With DFT-r2SCAN, we obtain for BaSe2S (P21) (temperature: 300) a lattice thermal conductivity along c at 300 K by the Boltzmann equation in r2SCAN of 1.21 W/(m K).
Calculations on Sr2Si5N8 (Pmn21) with r2SCAN+rVV10 yield a bulk modulus of 171 GPa.
With r2SCAN+rVV10, we obtain for Ba2GeTe2Se2 (P21/m) a calculated band gap of 1.09 eV.
Calculations on AgAlSnSe4 (I-4) with DFT-r2SCAN yield a shear modulus of 15 GPa and a Young's modulus of 40 GPa.
Calculations on strontium titanium oxide (Sr2Ti3O8) (Cmmm) with DFT-r2SCAN yield a density of 4.89 g/cm³ and a cohesive energy of 6.49 eV/atom.
With r2SCAN, for the best-conducting or the mean polarisation, we obtain for nickel boride (Ni7B3) (P63mc) (wavelength: 633, thickness: 10) (remark: above a zero of ε1 at 2.80 eV that is too damped to count) an energy of the lowest plasmon for the best-conducting or the mean polarisation of 15.57 eV.
Calculations on BaW4O12 (Im-3m) with DFT-r2SCAN yield a net moment of 0.00 μB/atom.
With Ziman's formula (on r2SCAN's electron-phonon coupling, with PBEsol's spin-orbit correction), we obtain for strontium lanthanum telluride (SrLa2Te3) (C2/m) (spin-orbit: if heavy) a rise of the phonon-limited resistivity with temperature at 300 K in r2SCAN, with any correction for spin-orbit coupling of 0.342 % per K.
Calculations on barium zirconium oxide (Ba4Zr3O10) (I4/mmm) with DFT-r2SCAN yield a lattice thermal conductivity along a at 300 K by the Boltzmann equation in r2SCAN of 3.54 W/(m K), a lattice thermal conductivity along b at 300 K by the Boltzmann equation in r2SCAN of 3.54 W/(m K), a lattice thermal conductivity along c at 300 K by the Boltzmann equation in r2SCAN of 2.08 W/(m K), a free path beyond which half of the heat is carried at 300 K by the Boltzmann equation in r2SCAN of 3.0 nm, a mean lattice thermal conductivity with one isotope of each element at 300 K by the Boltzmann equation in r2SCAN of 3.06 W/(m K) and a share of the heat-carrying phonons' scattering that is by four-phonon collisions at 300 K by the Boltzmann equation in r2SCAN of 18.7 %.
Calculations on calcium rhodium oxide (CaRh2O4) (Pnma) with Boltzmann equation in r2SCAN yield a share of the lattice thermal conductivity that is tunnelling between modes at 300 K by the Boltzmann equation in r2SCAN of 3.36 %, a ratio of the best direction's lattice thermal conductivity to the worst's at 300 K by the Boltzmann equation in r2SCAN of 3.44, a lattice thermal conductivity in r2SCAN at 300 K in the worst direction of 7.50 W/(m K), a mean width of the phonons, as a share of their frequency, at 300 K by the Boltzmann equation in r2SCAN of 1.27 % and a mean lattice thermal conductivity at 300 K by the Boltzmann equation in r2SCAN of 14.69 W/(m K).
With DFT-r2SCAN, we obtain for copper cadmium indium selenide (Cu2CdIn2Se5) (Cm) a net moment of 0.00 μB/atom.
With DFT-r2SCAN, we obtain for Ti2CN (R-3m) a phonon-limited resistivity at 300 K along the best direction in r2SCAN, with any correction for spin-orbit coupling of 12.73 μΩ cm.
Calculations on chromium cobalt silicide (CrCoSi2) (P21) with r2SCAN, with independent particles yield a film's extinction coefficient k at 365 nm of 2.01 and a film's refractive index n at 365 nm of 3.11.
Calculations on Rb2Cu2SnTe4 (Ibam) with DFT-r2SCAN yield a density of 5.13 g/cm³, an energy above competing phases of 30 meV/atom and a cohesive energy of 2.97 eV/atom.
With DFT-PBEsol, we obtain for the V-Au-Ga compound V12AuGa3 (Pmmm) a net moment of 0.00 μB/atom.
Calculations on a (101)-oriented Dy2CO surface (I41/amd) with DFT-r2SCAN yield a surface energy of 1.34 J/m2.